First-principles data

- interstitial N at the θ-CuAl₂ (112)[11̄0] symmetric tilt grain boundary, 1.21 solute atoms per nm²: RPBE (remark: not checked against measurements; may include another fault beside the boundary; a lower structure may exist) energy of segregation from the same kind of site in bulk CuAl₂ to the most stable site (negative if bound) -0.13 eV